Computed values

r²SCAN predicts that the (110) surface of TaNbCrRu in P4mm (10.9 Å film) has a mean NN distance of 2.607 angstrom.
r²SCAN gives a ScZrCu4Ga2(11-20) slab in P-6m2 (8.3 Å thick layer) a mean NN distance of 2.546 angstrom, a height difference between the highest and lowest nuclei in the film of 6.341 angstrom and a separation of the closest pair of atoms of 2.470 angstrom.
PBEsol predicts that an ordered Zr0.5Ti0.5O2(100) slab in P-421m (4.7 Å thick layer) has a mean NN distance of 1.857 angstrom, a height difference between the highest and lowest nuclei in the film of 4.263 angstrom and a separation of the closest pair of atoms of 1.806 angstrom.
r2SCAN+D3(BJ) predicts that a sheet of Ta2WS5Se in Cm (2 layers) has a mean NN distance of 2.439 angstrom, a thickness d from the bottommost to the topmost atom of 9.424 angstrom and an average layer spacing d_avg of 6.161 angstrom.
r²SCAN predicts that an Ir4CuGa3(100) slab in I4/mmm (8.5 Å thick layer) has a mean NN distance of 2.540 angstrom, a height difference between the highest and lowest nuclei in the film of 6.768 angstrom and a separation of the closest pair of atoms of 2.504 angstrom.
r²SCAN gives a ScNi2Zn(110) slab in P4/mmm (11.0 Å thick layer) a mean NN distance of 2.519 angstrom, a height difference between the highest and lowest nuclei in the film of 9.176 angstrom and a separation of the closest pair of atoms of 2.419 angstrom.
r2SCAN+D3(BJ) gives an isolated sheet of MoReS4 in Pc (2 monolayers) a mean NN distance of 2.377 angstrom, a thickness d from the bottommost to the topmost atom of 9.390 angstrom and an average layer spacing d_avg of 6.165 angstrom.
r²SCAN gives a MnRuIrGe(110) slab in F-43m (8.5 Å thick layer) a mean NN distance of 2.533 angstrom, a height difference between the highest and lowest nuclei in the film of 6.736 angstrom and a separation of the closest pair of atoms of 2.466 angstrom.
r²SCAN predicts that an Y3NiIn3Sn2(10-10) slab in P-62m (13.0 Å thick layer) has a mean NN distance of 2.851 angstrom, a height difference between the highest and lowest nuclei in the film of 11.18 angstrom and a separation of the closest pair of atoms of 2.701 angstrom.
r²SCAN gives a Zr2PdGa(110) slab in P4/mmm (8.5 Å thick layer) a mean NN distance of 2.844 angstrom, a height difference between the highest and lowest nuclei in the film of 6.560 angstrom and a separation of the closest pair of atoms of 2.814 angstrom.
PBEsol gives a DyNi2Si2(100) slab in I4/mmm (3.9 Å thick layer) a mean NN distance of 2.338 angstrom, a height difference between the highest and lowest nuclei in the film of 2.363 angstrom and a separation of the closest pair of atoms of 2.247 angstrom.
r²SCAN predicts that a Ba2AgAuAs2(11-20) slab in P-6m2 (4.5 Å thick layer) has a mean NN distance of 2.738 angstrom, a height difference between the highest and lowest nuclei in the film of 2.486 angstrom and a separation of the closest pair of atoms of 2.506 angstrom.
r²SCAN gives Ti6W3CoNi2 in Cmmm a mean NN distance of 2.637 angstrom, a length of lattice vector a of 4.379 angstrom, a b-axis lattice constant of 13.13 angstrom, a lattice parameter c of 6.097 angstrom, an average distance from Co to its 8 nearest neighbors of 2.633 angstrom and an average distance from Ni to its 8 nearest neighbors of 2.647 angstrom.
r²SCAN predicts that a La2PtAs(010) slab in Cmcm (11.8 Å thick layer) has a mean NN distance of 3.025 angstrom, a height difference between the highest and lowest nuclei in the film of 8.917 angstrom and a separation of the closest pair of atoms of 2.992 angstrom.
r²SCAN predicts that a ZrCuSiP(100) slab in P4/nmm (5.3 Å thick layer) has a mean NN distance of 2.431 angstrom, a height difference between the highest and lowest nuclei in the film of 3.623 angstrom and a separation of the closest pair of atoms of 2.269 angstrom.
r²SCAN gives a Pt5Cu(110) slab in P4/mmm (7.8 Å thick layer) a mean NN distance of 2.662 angstrom, a height difference between the highest and lowest nuclei in the film of 5.798 angstrom and a separation of the closest pair of atoms of 2.597 angstrom.
r²SCAN predicts that a SrPtAl2(11-20) slab in R-3m (10.8 Å thick layer) has a mean NN distance of 2.684 angstrom, a height difference between the highest and lowest nuclei in the film of 9.330 angstrom and a separation of the closest pair of atoms of 2.419 angstrom.
PBEsol predicts that a lacunar spinel V4GaS8(001) slab in F-43m (14.3 Å thick layer) has a mean NN distance of 2.256 angstrom, a height difference between the highest and lowest nuclei in the film of 12.27 angstrom and a separation of the closest pair of atoms of 2.182 angstrom.
PBEsol gives a (101)-oriented film of Au2In (≈9 Å thick, In → Sn substitution at the outermost In sites) a mean NN distance of 2.752 angstrom, a thickness d from the bottommost to the topmost atom of 7.626 angstrom and a nearest-neighbor distance between a substituted site and the rest of the film of 2.743 angstrom.
HSE06 gives the (001) surface of KCl2 in C2/m (8.8 Å film) a mean NN distance of 2.677 angstrom, a height difference between the highest and lowest nuclei in the film of 7.419 angstrom and a separation of the closest pair of atoms of 2.224 angstrom.
r²SCAN predicts that a Ti2Se(100) slab in C2/m (20.6 Å thick layer) has a mean NN distance of 2.603 angstrom, a height difference between the highest and lowest nuclei in the film of 18.41 angstrom and a separation of the closest pair of atoms of 2.541 angstrom.
r²SCAN predicts that a ScFe6Ge6(10-11) slab in P6/mmm (3.8 Å thick layer) (remark: not the ground state) has a mean NN distance of 2.442 angstrom, a height difference between the highest and lowest nuclei in the film of 4.605 angstrom and a separation of the closest pair of atoms of 2.399 angstrom.
r2SCAN+rVV10 gives an isolated sheet of Pt2SSe2Te in P21 (4 monolayers) a mean NN distance of 2.381 angstrom, a thickness d from the bottommost to the topmost atom of 14.90 angstrom and an average layer spacing d_avg of 4.347 angstrom.
r²SCAN predicts that a Pb2Sn4S3Se3(110) slab in P2/m (7.2 Å thick layer) has a mean NN distance of 2.688 angstrom, a height difference between the highest and lowest nuclei in the film of 6.455 angstrom and a separation of the closest pair of atoms of 2.586 angstrom.